Calculated properties

α-quartz SiO2 in P3221, interstitial H next to interstitial O, net spin 0 μB at charge +1 and 1 μB at charge 0, in a metastable form at charge 0
functional: HSE06
remark: a lower electronic state was found; such values missed their lab check
energy released on relaxing charge state +1 from the equilibrium geometry of charge state 0 to its own: 3.26 eV
energy released on relaxing charge state 0 from the equilibrium geometry of charge state +1 to its own: 5.15 eV

orthorhombic hafnium dioxide in Pca21, substitutional Ta impurity at the Hf site (Ta_Hf), total spin moment of 1 μB in the -4 charge state and 0 μB in the -5 charge state
functional: HSE06
remark: an unsure charge correction; such values missed their lab check
energy released on relaxing charge state -4 from the equilibrium geometry of charge state -5 to its own: 0.77 eV
Huang-Rhys parameter for charge state -4, from the relaxed geometry of charge state -5: 23
effective phonon frequency ħΩ for charge state -4 in the -4/-5 configuration coordinate diagram: 24 meV
energy released on relaxing charge state -5 from the equilibrium geometry of charge state -4 to its own: 0.73 eV
Huang-Rhys parameter for charge state -5, from the relaxed geometry of charge state -4: 21
effective phonon frequency ħΩ for charge state -5 in the -4/-5 configuration coordinate diagram: 25 meV